{"formula": "Si₃N₄ on the polar planes of GaN", "case": "mean line of the regular Si atoms inside the amorphous Si3N4 in a stack", "xc": "PBEsol ΔSCF on HSE06 geometries", "remark": "one small model of the interface", "EB(Si 2p) vs. GaN VBM, calibrated on one measured line [eV]": 100.65}
{"formula": "HfO₂/SiO₂ on strained Si₀.₇₅Ge₀.₂₅(001) lattice-matched in plane to Si", "case": "mean line of the regular Si atoms inside the amorphous SiO2 on the channel's upper face in a stack", "xc": "HSE06 ΔSCF", "remark": "one small model of the interface; the alloy is an ordered stand-in; includes this model's interface dipole", "EB(Si 2p) vs. Si₀.₇₅Ge₀.₂₅ VBM, calibrated on one measured line [eV]": 103.14}